Computed values

formula	symmetry	system	functional	remark	result
Fr₂TaOCl₅	I4mm	(100) face, 14.2-Å-thick slab	HISS	doubtful: it includes the strain energy of another functional's geometry	surface energy σ 0.07 J/m2
Pb4SnGeBr12	C2/m	-	rVV10	-	V/N 34.3 Å³/atom
Hf₂ZrC₃	I4/mmm	-	vdW-DF3-opt2	-	average DOS within approximately ±0.2 eV of the Fermi level 0.141 states/eV per atom
Sc₅SbSe₅	C2/m	(100) face, 17.3-Å-thick slab	r2SCAN	-	mean NN distance 2.662 angstrom; vertical distance between the film's topmost and bottommost nuclei 16.02 angstrom; shortest nearest-neighbor distance 2.552 angstrom